DFT results

Task: estimate the r2SCAN with semicore states result for a Ga atom (bonded to 4 O at 1.79 to 1.87 Å) in amorphous GaZnO_x (Ga/Zn = 5/1) (pristine, quenched model 7) (remark: such values missed their lab check; a learned potential made the glass).
Answer: ⁷¹Ga quadrupolar coupling constant C_Q -18.2 MHz

Task: estimate the transition-state theory on PBEsol result for a single Cu adatom on Ta(110) with Mn in a quarter of its top layer (remark: not checked against measurements; a lower route may have been missed; the clean slab's structure differs between functionals; the added element's arrangement is assumed).
Answer: adatom hop rate per path along the easy diffusion direction at 25 °C 15 s⁻¹, adatom hop rate per path along the easy diffusion direction at 100 °C 2700 s⁻¹, adatom hop rate per path along the easy diffusion direction at 250 °C 960000 s⁻¹ and adatom hop rate per path along the easy diffusion direction at 400 °C 2.5e+07 s⁻¹

Q: What does r2SCAN+rVV10 give for the reaction Sn-O + H2 → Sn-H + H-O of one molecule with one Sn-O bond in amorphous phase of SnO2 (at one typical bond) (remark: barely checked against measurements; a learned potential made the glass; probably about 0.2 eV too low, to judge by coupled cluster on molecules; the search is unsure in glasses with a metal; reducing the cations instead may be far more favourable; many such bonds gave no path; the attacked bond doesn't fully break)?
A: The energy of the transition state with respect to the separated reactants (free molecule and glass) is 2.10 eV.

Q: What does HSE06 give for interstitial F in amorphous In-Ga-Zn oxide (In:Ga:Zn = 1:4:1) (mean over 3 sites with 2 Ga around the defect's anion) (remark: a learned potential made the glass; not checked against measurements; a lower hop is often missed; one hop doesn't show how mobile it is)?
A: The lowest single-jump migration energy of F (charge -1) is 1.08 eV.